GGA-PBEsol run on W (tungsten) in Im-3m, no. 229, In solute atom at the (110) surface, In embedded in the topmost layer at the base of the step, replacing one W, In–In spacing 8.2 Å along the step, steps running along [1-11] between 11.6 Å terraces on non-reconstructed vicinal (5 4 -1) (remark: converged only to about 0.04 eV) finished: work-function shift Δφ with respect to the clean surface = 0.02 eV
GGA-PBEsol run on Co in Fm-3m, adsorbed atomic F on the (111) surface, unreconstructed, with the B step (close-packed, with a triangular microfacet), on the vicinal (332) surface with terraces 11.3 Å wide, one F per 7.3 Å of step, with F at the step, bonded to 2 Co of the step's edge (remark: converged only to about 0.04 eV) finished: work-function shift Δφ with respect to the clean surface = 0.36 eV
GGA-PBEsol run on Rh (rhodium metal) in Fm-3m, no. 225, Si solute atom at the (111) surface, surface: vicinal (332) (unreconstructed), step: B (close-packed, triangular microfacet), terrace width: 12.3 Å, coverage: 1 Si/8.0 Å of step, configuration: step-attached adatom (remark: converged only to about 0.04 eV) finished: work-function shift Δφ with respect to the clean surface = 0.14 eV